Relaxed structures from a DFT study of a Si vacancy near the interface of pseudomorphic Ge on Si(001)

They can include metastable forms and reference structures, such as a clean host or a free molecule. Learned potentials proposed many of the starting structures, and made any amorphous part.

A periodic cell (Ge120Si119, charge -2), relaxed in HSE06:
239
Lattice="12.174 0 0 0 12.174 0 0 0 33.8162" pbc="T T T"
Ge 7.892 0.602 0.687
Ge 11.547 1.821 0.69
Ge 3.025 3.038 0.688
Ge 6.676 4.255 0.686
Ge 10.327 5.474 0.687
Ge 1.807 6.69 0.688
Ge 5.458 7.906 0.686
Ge 9.11 9.125 0.686
Ge 0.589 10.342 0.689
Ge 4.24 11.557 0.686
Ge 3.643 1.214 2.158
Ge 7.295 2.432 2.158
Ge 10.947 3.651 2.159
Ge 2.425 4.867 2.159
Ge 6.077 6.084 2.158
Ge 9.729 7.303 2.159
Ge 1.208 8.52 2.16
Ge 4.859 9.735 2.158
Ge 8.512 10.954 2.159
Ge 12.165 12.172 2.161
Ge 1.82 0.609 3.626
Ge 5.471 1.825 3.624
Ge 9.124 3.041 3.625
Ge 0.602 4.261 3.626
Ge 4.254 5.477 3.625
Ge 7.906 6.693 3.625
Ge 11.558 7.912 3.626
Ge 3.037 9.131 3.627
Ge 6.688 10.346 3.623
Ge 10.341 11.564 3.626
Ge 6.09 0.002 5.091
Ge 9.743 1.22 5.095
Ge 1.221 2.438 5.096
Ge 4.872 3.654 5.093
Ge 8.526 4.87 5.094
Ge 0.002 6.09 5.095
Ge 3.654 7.306 5.093
Ge 7.306 8.523 5.091
Ge 10.96 9.742 5.095
Ge 2.439 10.962 5.095
Ge 7.918 0.611 6.559
Ge 11.572 1.828 6.564
Ge 3.05 3.049 6.564
Ge 6.702 4.263 6.56
Ge 10.356 5.478 6.563
Ge 1.831 6.701 6.563
Ge 5.482 7.917 6.559
Ge 9.135 9.133 6.558
Ge 0.616 10.353 6.562
Ge 4.268 11.574 6.563
Ge 0.019 0.007 8.034
Ge 3.672 1.23 8.036
Ge 7.319 2.44 8.029
Ge 10.976 3.656 8.036
Ge 2.449 4.879 8.033
Ge 6.101 6.093 8.027
Ge 9.751 7.309 8.026
Ge 1.235 8.531 8.032
Ge 4.883 9.747 8.027
Ge 8.537 10.962 8.027
Ge 1.851 0.616 9.503
Ge 5.5 1.842 9.508
Ge 9.147 3.047 9.497
Ge 0.633 4.262 9.506
Ge 4.279 5.49 9.498
Ge 7.928 6.703 9.495
Ge 11.58 7.922 9.491
Ge 3.064 9.143 9.5
Ge 6.712 10.356 9.493
Ge 10.366 11.572 9.496
Ge 6.115 0.009 10.964
Ge 9.766 1.225 10.966
Ge 1.26 2.44 10.981
Ge 4.901 3.678 10.977
Ge 8.541 4.877 10.962
Ge 0.022 6.1 10.958
Ge 3.688 7.321 10.968
Ge 7.331 8.534 10.962
Ge 10.981 9.748 10.964
Ge 2.468 10.968 10.976
Ge 7.941 0.615 12.432
Ge 11.599 1.83 12.432
Ge 10.368 5.49 12.421
Ge 1.855 6.709 12.416
Ge 5.516 7.933 12.443
Ge 9.154 9.149 12.432
Ge 0.635 10.359 12.43
Ge 4.303 11.573 12.446
Ge 3.097 3.042 12.455
Ge 6.724 4.299 12.453
Ge 0.029 0.005 13.907
Ge 3.73 1.217 13.937
Ge 7.324 2.448 13.888
Ge 10.986 3.667 13.883
Ge 2.471 4.89 13.886
Ge 6.149 6.14 13.939
Ge 9.762 7.315 13.891
Ge 1.254 8.53 13.889
Ge 4.933 9.758 13.926
Ge 8.56 10.973 13.911
Ge 9.151 3.06 15.331
Ge 0.643 4.272 15.34
Ge 11.593 7.923 15.338
Ge 3.084 9.141 15.35
Ge 1.874 0.61 15.358
Ge 5.574 1.794 15.428
Ge 4.296 5.501 15.354
Ge 7.969 6.791 15.431
Ge 6.759 10.376 15.416
Ge 10.382 11.58 15.384
Ge 9.73 1.251 16.823
Ge 1.237 2.442 16.804
Ge 4.892 3.66 16.808
Ge 8.541 4.883 16.801
Ge 0.028 6.097 16.806
Ge 3.713 7.333 16.831
Ge 10.991 9.725 16.827
Ge 2.507 10.964 16.828
Ge 6.271 0.004 16.97
Ge 7.457 8.647 16.972
Si 11.585 1.804 18.189
Si 3.059 3.04 18.202
Si 6.708 4.275 18.205
Si 10.366 5.473 18.203
Si 1.857 6.716 18.209
Si 5.546 7.97 18.243
Si 0.645 10.378 18.195
Si 4.339 11.57 18.237
Si 8.152 0.515 18.464
Si 9.285 9.358 18.466
Si 7.287 2.43 19.532
Si 10.93 3.622 19.54
Si 2.43 4.866 19.547
Si 9.776 7.316 19.535
Si 11.879 12.069 19.534
Si 3.579 1.187 19.557
Si 6.106 6.103 19.558
Si 1.251 8.547 19.554
Si 5.041 9.804 19.627
Si 9.466 11.27 20.248
Si 1.65 0.542 20.826
Si 5.44 1.798 20.892
Si 9.086 3.032 20.912
Si 0.584 4.24 20.887
Si 4.259 5.478 20.897
Si 7.932 6.723 20.906
Si 11.577 7.912 20.915
Si 3.111 9.159 20.892
Si 6.995 10.454 20.909
Si 9.59 1.012 22.017
Si 10.732 9.816 22.019
Si 1.144 2.377 22.213
Si 4.833 3.63 22.24
Si 8.495 4.873 22.245
Si 12.155 6.066 22.244
Si 3.629 7.303 22.247
Si 2.35 10.949 22.22
Si 7.272 8.542 22.257
Si 6.043 12.139 22.253
Si 11.419 1.718 23.454
Si 0.435 10.339 23.456
Si 7.866 0.614 23.578
Si 2.98 3.013 23.571
Si 6.661 4.251 23.596
Si 10.319 5.461 23.599
Si 1.793 6.684 23.593
Si 5.449 7.903 23.597
Si 9.116 9.1 23.582
Si 4.186 11.556 23.575
Si 3.602 1.203 24.943
Si 10.895 3.571 24.877
Si 2.391 4.843 24.937
Si 1.122 8.541 24.877
Si 4.813 9.734 24.936
Si 8.479 10.941 24.919
Si 12.102 12.146 24.884
Si 7.267 2.423 24.951
Si 6.046 6.073 24.953
Si 9.708 7.288 24.955
Si 1.756 0.588 26.266
Si 5.433 1.815 26.298
Si 9.094 3.028 26.298
Si 0.545 4.212 26.259
Si 4.216 5.456 26.3
Si 7.877 6.68 26.305
Si 11.53 7.898 26.299
Si 2.964 9.127 26.26
Si 6.654 10.339 26.286
Si 10.3 11.548 26.283
Si 1.17 2.411 27.642
Si 12.134 6.053 27.634
Si 3.592 7.3 27.632
Si 2.382 10.947 27.639
Si 9.703 1.199 27.653
Si 4.83 3.636 27.663
Si 8.49 4.854 27.661
Si 7.261 8.514 27.652
Si 10.917 9.729 27.652
Si 6.048 12.161 27.654
Si 7.877 0.597 29.014
Si 11.527 1.812 29.015
Si 2.998 3.025 29.009
Si 6.662 4.246 29.017
Si 10.316 5.467 29.015
Si 1.783 6.671 29.002
Si 5.428 7.904 28.999
Si 9.092 9.121 29.013
Si 0.568 10.336 29.013
Si 4.216 11.552 29.003
Si 3.618 1.203 30.372
Si 7.275 2.423 30.379
Si 10.927 3.642 30.376
Si 2.402 4.855 30.372
Si 6.051 6.081 30.366
Si 9.709 7.297 30.374
Si 1.182 8.504 30.366
Si 4.832 9.729 30.367
Si 8.49 10.947 30.376
Si 12.143 12.163 30.378
Si 1.797 0.598 31.739
Si 5.447 1.814 31.735
Si 9.103 3.035 31.739
Si 0.58 4.252 31.739
Si 4.231 5.466 31.733
Si 7.881 6.689 31.731
Si 11.536 7.905 31.737
Si 3.01 9.116 31.731
Si 6.662 10.338 31.732
Si 10.318 11.557 31.739
Si 9.718 1.212 33.097
Si 1.197 2.428 33.096
Si 4.848 3.644 33.092
Si 8.498 4.866 33.092
Si 12.152 6.081 33.095
Si 3.629 7.295 33.091
Si 7.281 8.516 33.092
Si 10.935 9.733 33.095
Si 2.411 10.945 33.092
Si 6.063 12.165 33.093

A periodic cell (Ge120Si119, charge -1, net moment 1 μB), relaxed in HSE06:
239
Lattice="12.174 0 0 0 12.174 0 0 0 33.8162" pbc="T T T"
Ge 7.896 0.604 0.69
Ge 11.55 1.823 0.692
Ge 3.028 3.04 0.69
Ge 6.679 4.256 0.689
Ge 10.331 5.475 0.689
Ge 1.81 6.692 0.691
Ge 5.461 7.907 0.689
Ge 9.113 9.126 0.69
Ge 0.592 10.343 0.692
Ge 4.243 11.559 0.689
Ge 3.643 1.215 2.16
Ge 7.295 2.433 2.161
Ge 10.948 3.652 2.162
Ge 2.426 4.868 2.162
Ge 6.078 6.084 2.161
Ge 9.73 7.303 2.162
Ge 1.209 8.52 2.163
Ge 4.86 9.736 2.16
Ge 8.513 10.955 2.162
Ge 12.166 12.173 2.163
Ge 1.82 0.609 3.628
Ge 5.47 1.826 3.626
Ge 9.124 3.042 3.627
Ge 0.602 4.261 3.628
Ge 4.253 5.478 3.627
Ge 7.906 6.693 3.627
Ge 11.559 7.912 3.627
Ge 3.037 9.132 3.629
Ge 6.688 10.347 3.625
Ge 10.341 11.564 3.627
Ge 6.087 0.002 5.093
Ge 9.742 1.219 5.096
Ge 1.219 2.438 5.098
Ge 4.869 3.654 5.095
Ge 8.524 4.87 5.096
Ge 0 6.089 5.097
Ge 3.651 7.306 5.096
Ge 7.303 8.523 5.093
Ge 10.958 9.741 5.096
Ge 2.437 10.961 5.098
Ge 7.915 0.611 6.56
Ge 11.57 1.828 6.565
Ge 3.046 3.049 6.567
Ge 6.697 4.264 6.561
Ge 10.352 5.477 6.564
Ge 1.828 6.7 6.566
Ge 5.479 7.917 6.561
Ge 9.131 9.131 6.559
Ge 0.612 10.35 6.564
Ge 4.265 11.575 6.565
Ge 0.014 0.004 8.034
Ge 3.668 1.23 8.039
Ge 7.314 2.44 8.028
Ge 10.97 3.655 8.037
Ge 2.443 4.878 8.037
Ge 6.095 6.093 8.029
Ge 9.745 7.307 8.027
Ge 1.227 8.528 8.035
Ge 4.877 9.747 8.028
Ge 8.531 10.961 8.026
Ge 1.844 0.612 9.503
Ge 5.497 1.844 9.508
Ge 9.14 3.048 9.496
Ge 0.625 4.261 9.509
Ge 4.273 5.491 9.502
Ge 7.922 6.701 9.497
Ge 11.571 7.918 9.493
Ge 3.057 9.142 9.502
Ge 6.706 10.355 9.492
Ge 10.358 11.57 9.494
Ge 6.108 0.007 10.963
Ge 9.754 1.223 10.962
Ge 1.25 2.434 10.979
Ge 4.899 3.679 10.98
Ge 8.533 4.875 10.965
Ge 0.007 6.096 10.963
Ge 3.678 7.322 10.971
Ge 7.324 8.534 10.961
Ge 10.97 9.745 10.962
Ge 2.459 10.966 10.979
Ge 7.931 0.614 12.432
Ge 11.582 1.829 12.427
Ge 3.089 3.035 12.447
Ge 10.354 5.486 12.432
Ge 1.84 6.71 12.416
Ge 5.51 7.931 12.442
Ge 9.145 9.147 12.433
Ge 0.621 10.357 12.428
Ge 4.298 11.57 12.445
Ge 6.72 4.298 12.462
Ge 0.005 0.004 13.9
Ge 3.723 1.214 13.931
Ge 7.313 2.44 13.895
Ge 10.966 3.654 13.889
Ge 2.459 4.882 13.87
Ge 6.143 6.144 13.945
Ge 9.748 7.318 13.897
Ge 1.235 8.531 13.889
Ge 4.93 9.756 13.925
Ge 8.547 10.971 13.911
Ge 1.853 0.613 15.335
Ge 9.134 3.042 15.349
Ge 0.63 4.272 15.326
Ge 4.282 5.488 15.337
Ge 11.574 7.928 15.349
Ge 3.076 9.133 15.335
Ge 5.562 1.785 15.434
Ge 7.961 6.801 15.447
Ge 6.753 10.374 15.425
Ge 10.361 11.579 15.39
Ge 1.233 2.445 16.785
Ge 4.881 3.657 16.8
Ge 8.531 4.882 16.8
Ge 0.018 6.092 16.795
Ge 3.694 7.316 16.806
Ge 10.954 9.73 16.848
Ge 2.49 10.967 16.79
Ge 9.697 1.223 16.856
Ge 7.451 8.664 17.002
Ge 6.263 12.17 16.984
Si 11.575 1.829 18.169
Si 3.048 3.043 18.195
Si 6.695 4.279 18.196
Si 10.361 5.468 18.192
Si 1.848 6.703 18.196
Si 5.518 7.945 18.22
Si 0.65 10.351 18.168
Si 4.301 11.574 18.212
Si 8.121 0.492 18.534
Si 9.275 9.366 18.543
Si 3.587 1.197 19.546
Si 7.278 2.442 19.529
Si 10.934 3.632 19.54
Si 2.423 4.864 19.543
Si 9.761 7.294 19.536
Si 1.211 8.521 19.54
Si 12.03 12.117 19.487
Si 6.086 6.096 19.553
Si 4.875 9.75 19.568
Si 9.873 11.375 20.33
Si 1.707 0.568 20.863
Si 5.435 1.822 20.884
Si 9.088 3.038 20.898
Si 0.586 4.247 20.889
Si 4.248 5.474 20.896
Si 7.922 6.694 20.893
Si 11.561 7.888 20.907
Si 3.029 9.127 20.902
Si 6.714 10.365 20.888
Si 9.639 1.05 22.033
Si 10.802 9.801 22.046
Si 1.159 2.401 22.229
Si 4.832 3.638 22.247
Si 3.627 7.295 22.25
Si 7.285 8.524 22.23
Si 2.369 10.948 22.232
Si 6.045 12.163 22.232
Si 8.5 4.864 22.253
Si 12.161 6.066 22.255
Si 11.451 1.738 23.481
Si 0.475 10.348 23.493
Si 7.887 0.596 23.553
Si 2.992 3.022 23.588
Si 6.665 4.249 23.597
Si 10.323 5.465 23.602
Si 1.8 6.682 23.605
Si 5.454 7.906 23.59
Si 9.116 9.127 23.558
Si 4.205 11.556 23.581
Si 3.612 1.205 24.948
Si 7.279 2.412 24.934
Si 10.902 3.585 24.892
Si 9.71 7.304 24.937
Si 1.139 8.537 24.895
Si 4.829 9.734 24.938
Si 8.486 10.945 24.922
Si 12.113 12.155 24.904
Si 2.398 4.848 24.952
Si 6.054 6.077 24.951
Si 1.769 0.591 26.278
Si 5.449 1.811 26.295
Si 9.097 3.026 26.296
Si 0.553 4.218 26.272
Si 4.226 5.463 26.305
Si 7.885 6.691 26.298
Si 11.53 7.904 26.298
Si 2.98 9.13 26.269
Si 6.663 10.341 26.291
Si 10.306 11.552 26.29
Si 12.135 6.06 27.637
Si 3.603 7.303 27.64
Si 2.393 10.948 27.647
Si 9.708 1.203 27.658
Si 1.179 2.415 27.651
Si 4.844 3.637 27.66
Si 8.495 4.859 27.653
Si 7.27 8.516 27.656
Si 10.922 9.732 27.656
Si 6.057 12.163 27.658
Si 7.883 0.599 29.02
Si 11.533 1.813 29.019
Si 3.011 3.027 29.01
Si 6.67 4.251 29.016
Si 10.319 5.468 29.015
Si 1.788 6.676 29.004
Si 5.437 7.908 29.005
Si 9.098 9.123 29.018
Si 0.575 10.338 29.016
Si 4.225 11.555 29.009
Si 3.625 1.207 30.375
Si 7.282 2.428 30.38
Si 10.932 3.644 30.378
Si 2.409 4.858 30.371
Si 6.057 6.082 30.369
Si 9.713 7.297 30.376
Si 1.187 8.507 30.37
Si 4.839 9.732 30.373
Si 8.496 10.949 30.381
Si 12.149 12.164 30.381
Si 1.803 0.6 31.741
Si 5.454 1.818 31.738
Si 9.108 3.037 31.742
Si 0.587 4.253 31.738
Si 4.236 5.47 31.735
Si 7.886 6.69 31.735
Si 11.54 7.905 31.739
Si 3.016 9.119 31.735
Si 6.668 10.34 31.738
Si 10.324 11.558 31.743
Si 9.722 1.213 33.099
Si 1.2 2.429 33.097
Si 4.851 3.647 33.095
Si 8.502 4.867 33.095
Si 12.156 6.082 33.097
Si 3.633 7.297 33.094
Si 7.284 8.517 33.096
Si 10.938 9.733 33.099
Si 2.415 10.948 33.095
Si 6.068 12.168 33.096

A periodic cell (Ge120Si119, charge -3, net moment 1 μB), relaxed in HSE06:
239
Lattice="12.174 0 0 0 12.174 0 0 0 33.8162" pbc="T T T"
Ge 7.895 0.604 0.686
Ge 11.549 1.823 0.689
Ge 3.028 3.039 0.687
Ge 6.679 4.256 0.686
Ge 10.33 5.475 0.687
Ge 1.809 6.692 0.687
Ge 5.46 7.907 0.684
Ge 9.112 9.126 0.686
Ge 0.592 10.343 0.689
Ge 4.242 11.558 0.685
Ge 12.167 0 2.161
Ge 3.644 1.215 2.159
Ge 7.297 2.434 2.159
Ge 10.95 3.652 2.161
Ge 2.428 4.869 2.16
Ge 6.079 6.085 2.159
Ge 9.731 7.304 2.16
Ge 1.211 8.521 2.162
Ge 4.862 9.736 2.159
Ge 8.514 10.956 2.16
Ge 1.822 0.61 3.627
Ge 5.473 1.826 3.624
Ge 9.127 3.042 3.625
Ge 0.605 4.262 3.627
Ge 4.256 5.478 3.625
Ge 7.908 6.694 3.625
Ge 11.56 7.913 3.626
Ge 3.04 9.132 3.627
Ge 6.69 10.347 3.624
Ge 10.344 11.565 3.626
Ge 6.092 0.003 5.091
Ge 9.746 1.22 5.095
Ge 1.224 2.439 5.096
Ge 4.875 3.655 5.093
Ge 8.528 4.871 5.093
Ge 0.005 6.091 5.095
Ge 3.656 7.307 5.093
Ge 7.308 8.524 5.092
Ge 10.963 9.743 5.094
Ge 2.442 10.963 5.095
Ge 7.921 0.612 6.559
Ge 11.575 1.829 6.565
Ge 3.053 3.05 6.564
Ge 6.705 4.264 6.56
Ge 10.357 5.479 6.563
Ge 1.834 6.701 6.564
Ge 5.485 7.917 6.56
Ge 9.138 9.134 6.559
Ge 0.619 10.354 6.562
Ge 4.27 11.575 6.564
Ge 0.022 0.007 8.035
Ge 3.675 1.23 8.037
Ge 7.322 2.44 8.029
Ge 10.977 3.657 8.036
Ge 2.451 4.879 8.034
Ge 6.104 6.093 8.027
Ge 9.754 7.31 8.027
Ge 1.237 8.532 8.032
Ge 4.886 9.748 8.027
Ge 8.539 10.963 8.028
Ge 1.853 0.616 9.504
Ge 5.503 1.843 9.508
Ge 9.149 3.047 9.497
Ge 0.634 4.264 9.505
Ge 4.282 5.491 9.498
Ge 7.931 6.704 9.495
Ge 11.583 7.923 9.492
Ge 3.066 9.144 9.5
Ge 6.714 10.356 9.493
Ge 10.368 11.572 9.496
Ge 6.117 0.009 10.965
Ge 9.769 1.225 10.966
Ge 1.261 2.442 10.98
Ge 4.903 3.679 10.978
Ge 8.543 4.877 10.961
Ge 0.024 6.101 10.959
Ge 3.69 7.322 10.967
Ge 7.333 8.535 10.963
Ge 10.982 9.749 10.964
Ge 2.471 10.968 10.977
Ge 7.944 0.616 12.433
Ge 11.601 1.83 12.432
Ge 10.37 5.491 12.421
Ge 1.858 6.709 12.417
Ge 5.518 7.934 12.443
Ge 9.156 9.149 12.434
Ge 0.637 10.36 12.431
Ge 4.306 11.574 12.447
Ge 3.097 3.043 12.454
Ge 6.726 4.299 12.453
Ge 0.032 0.005 13.907
Ge 3.73 1.219 13.936
Ge 7.327 2.448 13.889
Ge 10.988 3.667 13.882
Ge 2.473 4.89 13.887
Ge 6.15 6.14 13.939
Ge 9.764 7.315 13.892
Ge 1.256 8.53 13.888
Ge 4.935 9.758 13.927
Ge 8.562 10.974 13.912
Ge 9.154 3.059 15.332
Ge 0.644 4.273 15.341
Ge 11.595 7.923 15.338
Ge 3.086 9.142 15.35
Ge 1.876 0.61 15.358
Ge 5.574 1.795 15.427
Ge 4.298 5.501 15.354
Ge 7.97 6.791 15.432
Ge 6.76 10.376 15.417
Ge 10.383 11.581 15.384
Ge 9.731 1.25 16.825
Ge 1.238 2.442 16.805
Ge 4.894 3.661 16.808
Ge 8.543 4.883 16.801
Ge 0.028 6.097 16.807
Ge 3.714 7.334 16.831
Ge 10.992 9.725 16.827
Ge 2.508 10.964 16.829
Ge 6.272 0.006 16.969
Ge 7.459 8.646 16.971
Si 11.587 1.803 18.191
Si 3.061 3.041 18.203
Si 6.709 4.276 18.206
Si 10.366 5.474 18.205
Si 1.859 6.717 18.209
Si 5.547 7.971 18.242
Si 0.646 10.379 18.195
Si 4.341 11.571 18.238
Si 8.153 0.513 18.465
Si 9.286 9.359 18.466
Si 7.289 2.429 19.532
Si 10.932 3.623 19.54
Si 2.431 4.866 19.547
Si 9.776 7.318 19.534
Si 11.884 12.069 19.536
Si 3.581 1.188 19.558
Si 6.106 6.104 19.558
Si 1.251 8.548 19.554
Si 5.041 9.804 19.628
Si 9.474 11.272 20.257
Si 1.653 0.544 20.826
Si 5.443 1.799 20.893
Si 9.088 3.033 20.912
Si 0.586 4.242 20.887
Si 4.26 5.479 20.897
Si 7.933 6.725 20.906
Si 11.577 7.914 20.915
Si 3.111 9.159 20.891
Si 6.994 10.456 20.909
Si 9.591 1.015 22.02
Si 10.736 9.818 22.022
Si 1.146 2.378 22.213
Si 4.834 3.631 22.241
Si 8.497 4.875 22.245
Si 12.155 6.068 22.244
Si 3.63 7.304 22.247
Si 2.352 10.949 22.22
Si 7.273 8.544 22.257
Si 6.044 12.141 22.254
Si 11.421 1.721 23.455
Si 0.439 10.338 23.459
Si 7.867 0.616 23.579
Si 2.982 3.014 23.572
Si 6.663 4.252 23.595
Si 10.321 5.463 23.599
Si 1.794 6.685 23.593
Si 5.45 7.904 23.597
Si 9.118 9.102 23.582
Si 4.187 11.558 23.575
Si 3.604 1.204 24.944
Si 10.898 3.572 24.876
Si 2.392 4.845 24.937
Si 1.126 8.542 24.88
Si 4.814 9.735 24.936
Si 8.48 10.942 24.919
Si 12.104 12.147 24.883
Si 7.268 2.424 24.952
Si 6.048 6.075 24.952
Si 9.709 7.29 24.955
Si 1.757 0.589 26.266
Si 5.435 1.817 26.3
Si 9.096 3.03 26.297
Si 0.547 4.214 26.261
Si 4.217 5.458 26.3
Si 7.878 6.682 26.306
Si 11.531 7.9 26.299
Si 2.967 9.127 26.262
Si 6.655 10.341 26.286
Si 10.302 11.55 26.282
Si 1.172 2.412 27.643
Si 12.136 6.055 27.633
Si 3.596 7.3 27.633
Si 2.384 10.948 27.638
Si 9.705 1.201 27.652
Si 4.831 3.638 27.663
Si 8.492 4.856 27.66
Si 7.263 8.516 27.652
Si 10.918 9.73 27.651
Si 6.05 12.163 27.654
Si 7.879 0.598 29.014
Si 11.529 1.814 29.015
Si 3 3.026 29.009
Si 6.663 4.247 29.016
Si 10.318 5.469 29.015
Si 1.785 6.673 29.001
Si 5.431 7.904 29
Si 9.093 9.123 29.012
Si 0.57 10.338 29.012
Si 4.217 11.554 29.002
Si 3.62 1.205 30.372
Si 7.277 2.425 30.378
Si 10.929 3.644 30.377
Si 2.404 4.856 30.372
Si 6.054 6.082 30.368
Si 9.711 7.299 30.374
Si 1.184 8.506 30.366
Si 4.834 9.731 30.367
Si 8.492 10.949 30.377
Si 12.145 12.165 30.377
Si 1.799 0.6 31.739
Si 5.45 1.816 31.736
Si 9.105 3.037 31.739
Si 0.583 4.254 31.739
Si 4.234 5.468 31.733
Si 7.884 6.69 31.733
Si 11.538 7.907 31.737
Si 3.013 9.118 31.731
Si 6.664 10.339 31.733
Si 10.321 11.558 31.74
Si 9.72 1.213 33.095
Si 1.199 2.429 33.094
Si 4.85 3.645 33.091
Si 8.501 4.867 33.092
Si 12.154 6.083 33.094
Si 3.632 7.296 33.09
Si 7.283 8.517 33.09
Si 10.937 9.734 33.095
Si 2.414 10.947 33.091
Si 6.066 12.166 33.092
